Simulation summary

Task: estimate the r²SCAN+rVV10 result for non-crystalline Sn<sub>0.75</sub>Zn<sub>0.15</sub>In<sub>0.1</sub>O<sub>1.8</sub> (remark: a learned potential made the glass).
Answer: ρ 6.590 g/cc, Young's modulus (Y) 124.961 GPa, average number of nearest neighbors per cation 5.690, bond length averaged over all bonds 2.070 Å and energy of formation -1.733 eV per atom

Task: estimate the r²SCAN+rVV10 result for non-crystalline Si<sub>0.61</sub>Mg<sub>0.39</sub>O<sub>1.61</sub> (remark: a learned potential made the glass).
Answer: amorphous limit of thermal conductivity (Cahill–Pohl) at 300 K 1.1 W m⁻¹ K⁻¹, high-temperature k<sub>min</sub> from the Cahill model 1.3 W m⁻¹ K⁻¹, longitudinal elastic wave speed 6.17 km s⁻¹ and transverse acoustic velocity 3.47 km s⁻¹

Task: estimate the r²SCAN+rVV10 result for non-crystalline Al<sub>0.68</sub>La<sub>0.32</sub>O<sub>1.5</sub> (remark: a learned potential made the glass; this method failed its lab check; its conductivities tend to be low).
Answer: Allen–Feldman thermal conductivity κ<sub>AF</sub> at T = 100 K 0.411 W m⁻¹ K⁻¹, Allen–Feldman thermal conductivity κ<sub>AF</sub> at T = 150 K 0.590 W m⁻¹ K⁻¹, Allen–Feldman thermal conductivity κ<sub>AF</sub> at T = 200 K 0.722 W m⁻¹ K⁻¹, Allen–Feldman thermal conductivity κ<sub>AF</sub> at T = 250 K 0.818 W m⁻¹ K⁻¹, Allen–Feldman thermal conductivity κ<sub>AF</sub> at T = 400 K 0.977 W m⁻¹ K⁻¹ and Allen–Feldman thermal conductivity κ<sub>AF</sub> at T = 500 K 1.03 W m⁻¹ K⁻¹

Task: estimate the r²SCAN+rVV10 result for non-crystalline B-H-N (29 at.% H and 7 at.% N, balance B, ρ = 2.025 g/cm³) (remark: a learned potential made the glass; this method failed its lab check; its conductivities tend to be low).
Answer: Allen–Feldman thermal conductivity κ<sub>AF</sub> at T = 600 K 1.38 W m⁻¹ K⁻¹